Computed values

rhombohedral Pr4Si3S12 in R3c; r2SCAN meta-GGA; mean on site force constant (Pr) 114 N/m; mean on site force constant (Si) 304 N/m; mean on site force constant (S) 143 N/m